Calculated properties

Within LAK on r2SCAN geometries, a Ga atom (bonded to 4 O; 3.32 Å from the defect) at an O vacancy (charge +2; the missing O was bonded to 2 In and 2 Ga; nearest metals In at 2.3 Å, Ga at 2.5 Å, In at 2.6 Å, Ga at 3.0 Å and Ga at 3.3 Å) in amorphous InGaZnO4 of low density (5.53 g/cm³) (remark: such values missed their lab check; a learned potential made the glass) is found to have a ⁷¹Ga NMR quadrupolar coupling parameter C_Q of -20.7 MHz.